- Fe3Ni2 (P-3m1, no. 164): rSCAN mean density of states in a window of roughly ±0.2 eV centred on EF 0.631 states/eV per atom, spin polarization ratio near the Fermi energy -56.62 %, highest spin magnetic moment among all atomic sites 3.093 Bohr magnetons; vs measured: Fe0.6Ni0.4 (alloy, Fm-3m): ordered moment = 2.44 μB (polycrystal, for Fe, 298 K, disordered, neutron scattering)
- Y4Si5Ge (C2/m, no. 12), ε_[001] = +0.5%, uniaxial: BEEF-vdW mean density of states in a window of roughly ±0.2 eV centred on EF 0.285 states/eV per atom
- RhCo3Ag3Cu (P-4m2): TM mean density of states in a window of roughly ±0.2 eV centred on EF 0.897 states/eV per atom, spin polarization ratio near the Fermi energy -65.43 %, highest spin magnetic moment among all atomic sites 1.932 Bohr magnetons
- CoTiN2 (P3m1, no. 156): r²SCAN mean density of states in a window of roughly ±0.2 eV centred on EF 0.443 states/eV per atom, mean Fermi speed 3.033 10⁵ m/s
- La2NiVO6 (R-3, no. 148): LDA mean density of states in a window of roughly ±0.2 eV centred on EF 0.495 states/eV per atom, spin polarization ratio near the Fermi energy -98.30 %, highest spin magnetic moment among all atomic sites 1.284 Bohr magnetons
- BaHgPb (P63/mmc): HSE06 mean density of states in a window of roughly ±0.2 eV centred on EF 0.063 states/eV per atom
- WNi2 (Cmcm, no. 63), biaxially strained by +2% in the (001) plane, cell otherwise fixed: r²SCAN mean density of states in a window of roughly ±0.2 eV centred on EF 0.731 states/eV per atom, energy relative to the unstrained structure 18.05 meV atom⁻¹, average in-plane stress (σxx + σyy)/2 (tensile > 0) 11.65 GPa
- Hg4SnS3Te2 (R3m, no. 160): optB88-vdW mean density of states in a window of roughly ±0.2 eV centred on EF 0.307 states/eV per atom
- HfZr3N4 (C2/m, no. 12), ε_[100] = +1.5%, uniaxial: LDA mean density of states in a window of roughly ±0.2 eV centred on EF 0.316 states/eV per atom
- HfZrW2Si4 (Pmmm): OFR2 mean density of states in a window of roughly ±0.2 eV centred on EF 0.565 states/eV per atom
- SrMoAsO2 (P4/mmm): LDA mean density of states in a window of roughly ±0.2 eV centred on EF 0.365 states/eV per atom
- hexagonal Ni3In, (0001) in-plane biaxial strain of +4.5%: AM05 mean density of states in a window of roughly ±0.2 eV centred on EF 1.129 states/eV per atom, spin polarization ratio near the Fermi energy -22.41 %, highest spin magnetic moment among all atomic sites 0.123 Bohr magnetons
- HfTa2CrC3 (R3m): BEEF-vdW mean density of states in a window of roughly ±0.2 eV centred on EF 0.696 states/eV per atom
- LaAu4Pb3 (P4/mmm, no. 123): r2SCAN+rVV10 (remark: doubtful) mean density of states in a window of roughly ±0.2 eV centred on EF 0.358 states/eV per atom
- Y3ScAl4 (Im-3m, no. 229): r²SCAN mean density of states in a window of roughly ±0.2 eV centred on EF 0.354 states/eV per atom
- Ca3MgZn3 (Imm2, no. 44): WC mean density of states in a window of roughly ±0.2 eV centred on EF 0.734 states/eV per atom
- Sr2CuO3 (Immm), +3% biaxial strain in the (100) plane, other dimensions held: BEEF-vdW mean density of states in a window of roughly ±0.2 eV centred on EF 0.139 states/eV per atom, energy relative to the unstrained structure 19.47 meV atom⁻¹, average in-plane stress (σxx + σyy)/2 (tensile > 0) 6.551 GPa
- Sc2SbS (R-3m, no. 166): vdW-DF3-opt1 mean density of states in a window of roughly ±0.2 eV centred on EF 0.480 states/eV per atom, mean Fermi speed 4.608 10⁵ m/s
- Y3C (R-3m): rVV10 mean density of states in a window of roughly ±0.2 eV centred on EF 1.157 states/eV per atom, mean Fermi speed 1.824 10⁵ m/s
- Ti4Ga2S (C2/m, no. 12): PBEsol mean density of states in a window of roughly ±0.2 eV centred on EF 0.775 states/eV per atom
- FeCo2Ni (P4/mmm): WC mean density of states in a window of roughly ±0.2 eV centred on EF 0.948 states/eV per atom, mean Fermi speed 3.227 10⁵ m/s, spin polarization ratio near the Fermi energy -50.54 %, highest spin magnetic moment among all atomic sites 2.615 Bohr magnetons
- W2AlC (P63/mmc, no. 194): PBEsol mean density of states in a window of roughly ±0.2 eV centred on EF 0.615 states/eV per atom, shear modulus (VRH average) 107.3 GPa, VRH Young's modulus 277.2 GPa, elastic tensor component C11 328.4 GPa, elastic tensor component C12 108.5 GPa, elastic tensor component C13 200.0 GPa
- CoIn6 (P4/mmm, no. 123): PBEsol mean density of states in a window of roughly ±0.2 eV centred on EF 0.626 states/eV per atom
- NaCl-type InTe: BEEF-vdW mean density of states in a window of roughly ±0.2 eV centred on EF 0.560 states/eV per atom, mean Fermi speed 8.309 10⁵ m/s
- TiSe2 (R-3m, no. 166), pressurized to 4 GPa: LDA mean density of states in a window of roughly ±0.2 eV centred on EF 0.361 states/eV per atom, mean Fermi speed 4.355 10⁵ m/s
- Fe3In2B2 (Cmmm, no. 65): PBEsol mean density of states in a window of roughly ±0.2 eV centred on EF 0.741 states/eV per atom, spin polarization ratio near the Fermi energy -49.07 %, highest spin magnetic moment among all atomic sites 2.196 Bohr magnetons
- Y8ON (C2), +1.5% biaxial strain in the (010) plane: MS1 mean density of states in a window of roughly ±0.2 eV centred on EF 1.376 states/eV per atom
- Y2Pt3Pd3 (Pmmm, no. 47), using the Sc2Pt3Pd3 cell parameters: LAK mean density of states in a window of roughly ±0.2 eV centred on EF 0.567 states/eV per atom
- A15 Mo3Al, (111) in-plane biaxial strain of +2.25%: r²SCAN (remark: doubtful: the average over energy may be far from the value at the Fermi level itself, and can even change the other way) mean density of states in a window of roughly ±0.2 eV centred on EF 0.467 states/eV per atom
- YPd5Se (P4/mmm, no. 123), ε_[001] = +3%, uniaxial: r²SCAN (remark: doubtful: the k-mesh, or the interpolation on it, may be too coarse) mean density of states in a window of roughly ±0.2 eV centred on EF 0.476 states/eV per atom
- ScNi2Zn (P4/mmm, no. 123), using the TiNi2Zn cell parameters: LDA mean density of states in a window of roughly ±0.2 eV centred on EF 0.475 states/eV per atom, mean Fermi speed 4.546 10⁵ m/s, shear modulus (VRH average) 57.44 GPa, VRH Young's modulus 158.4 GPa, elastic tensor component C11 244.7 GPa, elastic tensor component C12 217.4 GPa
- ThCu2Sb2 (P-3m1, no. 164), (0001) in-plane biaxial strain of +2.25%: PBEsol mean density of states in a window of roughly ±0.2 eV centred on EF 0.195 states/eV per atom, energy relative to the unstrained structure 12.86 meV atom⁻¹, average in-plane stress (σxx + σyy)/2 (tensile > 0) 3.888 GPa